Computed values

formula	symmetry	system	theory	remark	result
TiSi2	Cmcm	diffusion of interstitial Ge, a < c < b	r²SCAN	-	local magnetic moment on Ge in the most stable configuration 0 μB; defect-induced volume change upon relaxation, lowest-energy state 22.8 Å3; d_min(Ge-Si) in the lowest-energy configuration 2.43 Å; d_min(Ge-Ti) in the lowest-energy configuration 2.60 Å
amorphous CaMgSi2O6	-	one triplet O2 molecule, at one cell's bottleneck, in a ring of 2 Ca, 1 Mg, 4 Si and 7 O atoms, centred 2.2 Å from the nearest atom of the undisturbed glass, closest contact O to O 2.40 Å	r2SCAN on r2SCAN+rVV10 geometries	not checked against measurements; a learned potential made the glass; bonds of the glass change; the search can miss sites where the gas takes an electron or reacts	E_a for permeation (highest transition state on the easiest route through the glass vs. the free gas) 1.52 eV; diffusion barrier (highest point on the lowest-barrier path through the glass, relative to the lowest-energy site) 1.60 eV
w-AlN	-	B–B complex (BAl–BAl), charge +1, spin 1/2, about C1 symmetry, nucleus: B with 3 N at 1.52 Å, part of the defect, 2.84 Å from the atom with the most spin	DD-PBE0 on HSE06 geometries	-	isotropic hyperfine parameter a for ¹¹B 0.19 MHz; b(¹¹B) (A∥ = a + 2b) 0.77 MHz; ¹¹B quadrupolar coupling constant C_Q 3.75 MHz; ∫(ρ↑ − ρ↓) dV over the atom's Voronoi cell 0.004 electrons
pristine tantalum (110) substrate	-	surface Ta atom (bonded to 10 Ta, and to 2 C and 2 O of the adsorbate; level with the adsorbate-free surface's top heavy atom; one of 2 alike) beside the adsorbed product of the step W(CO)5* → W(CO)4* + CO* (earlier: W(CO)6 dissociates at its bond to CO), adsorbed at an areal density of 0.81/nm²	r2SCAN ΔSCF on r2SCAN+rVV10 geometries	its lab check passed, but had no case like this; the product may have lower forms	Ta 4f7/2 binding energy (referenced to the Fermi level, calibrated to one measured line) 22.37 eV; tantalum 4f7/2 core-electron binding energy shift (ΔCEBE) from the same level in the substrate 0.80 eV; initial-state term of ΔE_B(Ta 4f7/2) relative to the substrate line 0.75 eV; relaxation contribution to the Ta 4f7/2 chemical shift with respect to the substrate peak 0.05 eV
HfZrO4	Pc	vacancy–La complex (VO–LaHf), polar orthorhombic phase, Hf and Zr in alternate (001) planes, charge +2, spin 1/2, on the O site with 2 Hf and 1 Zr at a mean 2.11 Å, about C1 symmetry, nucleus: Hf with 7 O at 2.01 to 2.24 Å, 2.2 Å from the atom with the most spin	HSE	the defect's images may have set the spin's place; the isotropic part lacks core polarization	¹⁷⁷Hf principal hyperfine coupling constant (smallest in magnitude) -20.9 MHz; ¹⁷⁷Hf HFC principal value A_ii (second largest in magnitude) -22.0 MHz; largest-magnitude principal value of the ¹⁷⁷Hf hyperfine tensor -23.9 MHz
reaction Mo(CH2CHCH2)Cp(CO)2* → Mo(CH2CHCH2)Cp(CO)* + CO* on Mo(110) precovered with 11.4 O per nm²	-	periodic surface cell of 1.75 square nanometres	RPBE//rev-vdW-DF2	the layer has a lower arrangement that the search missed; the layer rearranges into a higher form than its reference, and a lower one may exist; only an estimate, as no saddle converged	E_TS relative to the gas-phase reactant 3.36 eV; change in transition-state energy from the clean surface, with both energies relative to the gas 5.29 eV
amorphous In-Ga-Zn-O (In:Ga:Zn = 1:4:1)	-	O atom (neighbours Ga at 1.93 Å (which has 4 O), Ga at 1.94 Å (4 O), In at 2.33 Å (5 O), In at 2.41 Å (5 O); 2.8 Å from the defect) at an O vacancy (charge +2; the missing O was bonded to 3 Ga; nearest metals Ga at 1.7 Å, Ga at 2.3 Å, Ga at 2.3 Å, Ga at 3.4 Å and Ga at 3.6 Å), convolved with a 1 eV broadening function, energies calibrated on the observed peak of ZnO	r2SCAN with a full core hole	such values missed their lab check; a learned potential made the glass	rising-edge energy at 0.25 Mb in the O K-edge absorption spectrum 532.44 eV; O K-edge XAS centroid (528–548 eV) 538.27 eV; O K-edge XAS peak position (1st of 3 peaks) 533.8 eV; O K-edge absorption peak energy (2nd of 3 peaks) 538.3 eV; O K-edge absorption peak energy (3rd of 3 peaks) 545.2 eV
net reaction Ru(PF3)5(gas) + 15 CH3CH2OH(gas) → Ru(solid) + 15 CH3CHO(gas) + 5 PH3(gas) + 15 HF(gas)	-	-	optB88-vdW//rev-vdW-DF2	this method missed its lab check, putting depositions too far uphill	Δ_rG at 400 °C, p_i = 1 bar for every gas -0.37 eV
hydroxylated monoclinic HfO2(001), with 7.6 bridging OH per nm²	-	surface Hf atom (bonded to 6 O, and to Cl of the adsorbate; 1.1 Å below the adsorbate-free surface's top heavy atom; Hf-O 2.04 to 2.22 Å, Hf-adsorbate Cl 2.73 Å) beside intact adsorbed SiCl4, coverage 0.95 per nm²	PBEsol ΔSCF on r2SCAN+rVV10 geometries	its lab check passed, but had no case like this; less sure for a transition metal in a compound	hafnium 4f7/2 core-electron binding energy shift (ΔCEBE) from the same level in the substrate 0.45 eV
gaseous SiPhCl2	-	name: dichloro(phenyl)silicon	binary-encounter-Bethe (BEB) theory on G0W0 levels//ωB97X-D3(BJ)	this method missed its lab check	peak electron-impact TICS 23.7 Å²
near-interfacial O_i defect in the SiO2-on-4H-SiC(11-20) structure	-	1.4 Å into the 4H-SiC from interface 1, bonded to 2 Si at charge +2, bonded to 3 Si at charge -2	TASK	one site in one model; includes a wider rearrangement of the stack; the defect moves or rebonds away from this site; the same calculation in HSE06 missed its lab check	U_eff (q = -1) -0.43 eV
(Be, Sn) co-doped layered hexagonal GaN with 8.33% Be and 8.33% Sn on the cation sites, layers held flat	-	fully relaxed, single Ga40Be4Sn4N48 SQS	HSE06 on r2SCAN+rVV10 geometries	not checked against measurements	valence band edge relative to the wurtzite VBM, with levels aligned at the anions 0.41 eV; CBO with respect to the wurtzite phase (anion-aligned, positive if higher than in wurtzite) 0.10 eV
amorphous In-Zn-O with In:Zn = 2:1	-	In atom (bonded to 6 O; 3.46 Å from the defect) at an O vacancy (charge +2; the missing O was bonded to 3 In; nearest metals In at 2.4 Å, In at 2.5 Å, Zn at 2.8 Å, In at 3.2 Å and In at 3.4 Å)	r²SCAN	not checked against measurements; a learned potential made the glass; without the cell's charged background, about 0.2 eV higher per unit of positive charge; with the core hole its sign may differ	initial-state contribution to the In 1s binding energy shift from the average over In atoms in the defect-free film 0.24 eV; initial-state indium 1s core-electron binding energy minus that of the same atom without the defect 0.09 eV
an extra Zn atom in amorphous TiSi	-	relaxed from the largest voids, mean over sites	r²SCAN	a learned potential made the glass	Bader partial charge of zinc at rest, not at the saddle point -0.44 e; Bader volume of Zn at its equilibrium site 14.6 Å3; magnetic moment of Zn at rest 0 μB; shortest interatomic distance from Zn after relaxation 2.32 Å
bixbyite In2O3	Ia-3	Se incorporated on the O sublattice (SeO), μ_tot(q = +1) = 1 μB, μ_tot(q = 0) = 0 μB	HSE	one charge is never the lowest (negative U); the host also self-traps holes; such values missed their lab check	spectral width of the emission at T = 0 K (h⁺ capture, initial q = 0) 0.35 eV
bare tetragonal SrTiO3(001), SrO-ended	-	ordered monolayer of the thiol C10H5F17S (R-SH → RS* + H*, R = 1H,1H,2H,2H-perfluorodecyl, H* on a surface anion)	rev-vdW-DF2	not checked against measurements; a small difference, which magnifies errors	incremental reaction energy per added molecule (1.65 → 2.20 nm⁻², negative if exothermic) -1.9 eV; incremental reaction energy per added molecule (2.20 → 3.30 nm⁻², negative if exothermic) -1.3 eV
amorphous HfO2 capacitor with TaN(001) electrodes and 4.8 excess O atoms per nm²	-	N atom (bonded to 1 Ta at 1.90 Å and 2 Hf at 2.19 Å; 0.1 Å from the defect's centre; 1.9 Å into the amorphous HfO2 from the electrode's outer plane) at an O vacancy (2.0 Å into the amorphous HfO2 from the electrode's outer plane) in a stack	r²SCAN	one small model of the interface; the stack has a lower, rebuilt form; includes a wider rearrangement of the stack; atoms move off their sites	nitrogen net charge from Bader partitioning of the ground-state density -1.64 e; electron gain on the core-hole atom in bands within about 1 eV of the Fermi level 0.00
amorphous Ga-Zn-O with Ga:Zn = 5:1	-	O atom (bonded to 3 Ga at 1.87 to 1.94 Å), pristine, quenched model 4	r²SCAN	such values missed their lab check; a learned potential made the glass	¹⁷O C_Q 5.27 MHz; quadrupole asymmetry parameter η 0.53
Sc substituting for one Ir atom 0.7 Å beneath the stepped Ir(211) surface	-	-	rev-vdW-DF2	this method missed its lab check on pure metals	formation energy of substitutional Sc on the Ir site (referenced to the elemental solids) -3.04 eV; segregation energy relative to the equivalent site 4.6 Å below the surface (negative if this site is favored) -1.06 eV
post-reactive complex for Ti(CH3)Cl3 + SiH2Cl2 → Ti(SiHCl2)(CH3)Cl2 + HCl (silylation, gas phase)	-	spin singlet	PBE0-D3(BJ)//ωB97X-D3(BJ)	not checked against measurements	298 K enthalpy referenced to the isolated reactants 137.2 kJ/mol
α-cristobalite SiO2(101) with 4.9 single silanols per nm²	-	those unreacted O-H bonds that were held in place (4 per cell) around the step O-H* + SiMe3(NMe2) → O-SiMe3* + HNMe2, 1.6 nm² cell	finite-field PBEsol	not checked against measurements; the product may have lower forms; each bond is taken as a local mode	summed IR stretch intensity (after the step, E ⊥ surface) 24 km/mol
amorphous In-Ga-Zn-O (In:Ga:Zn = 2:1:1)	-	O atom (bonded to 3 In and 1 Ga at 1.92 to 2.36 Å), pristine, quenched model 8	r²SCAN	such values missed their lab check; a learned potential made the glass; the sign means little, as η is near 1	¹⁷O C_Q 3.46 MHz; quadrupole asymmetry parameter η 0.99
gaseous Ru(CO)(NH3)	-	name: ammine(carbonyl)ruthenium	binary-encounter-Bethe (BEB) theory on G0W0 levels//ωB97X-D3(BJ)	not checked against measurements	50 eV total electron ionisation (EI) cross-section 15.0 Å²; 70 eV total electron ionisation (EI) cross-section 15.6 Å²; 100 eV total electron ionisation (EI) cross-section 15.1 Å²; 200 eV total electron ionisation (EI) cross-section 12.1 Å²; 500 eV total electron ionisation (EI) cross-section 7.24 Å²; 1000 eV total electron ionisation (EI) cross-section 4.41 Å²
reaction 5 TaF5(g) + 10.16 SiHCl3(g) + 11.97 H2(g) → Ta5Si3(s) + 60/17 SiF4(g) + 3.627 SiHF3(g) + 518/17 HCl(g)	-	-	CCSD(T) with measured sublimation enthalpies and rev-vdW-DF2's formation energy of the solid	-	enthalpy of reaction at 298 K 10.06 eV